an Ag cluster (n = 4) deposited on α-cristobalite SiO2(101) with 4.9 Q³ (single) silanols per nm² (lowest form found, unreacted with the surface) was studied in PBEsol (remark: the same calculation in r2SCAN+rVV10 missed its lab check; may include a change of the surface itself), where its energy to detach one atom as an isolated adatom equals 1.99 eV.